With r²SCAN, we obtain for Al15Ge16O45(BO3) [P3] a shear modulus of elasticity of 73 GPa and a Young's modulus E of 187 GPa.

With r2SCAN+rVV10, we obtain for CaPb [P4/mmm] (spin-restricted) an atomic volume of 28.9 A^3/atom.

Calculations on ordered ZnSe0.5S0.5 [P-4m2] with HSE yield a calculated energy gap of 2.76 eV.

With an estimate of Ce³⁺'s light (r2SCAN+U ΔSCF and a learned potential's force constants), we obtain for NaCaLuF6 [Imm2] an estimated Stokes shift for trivalent cerium of 0.13 eV and an estimated bandwidth of each component of the Ce³⁺ emission doublet at 300 K of 150 meV.